crystal & space group & method & remark & ω_max(Γ) [cm⁻¹] & measured \\
\hline
Nb4CrS8 & P63/mmc & r²SCAN & without LO-TO splitting & 408 & - \\
polar orthorhombic ZrO2 & - & r²SCAN & without LO-TO splitting & 724 & ZrO2 (monoclinic, P21/c): highest zone-centre phonon 757 cm⁻¹ (highest Raman-active mode, Raman spectroscopy) \\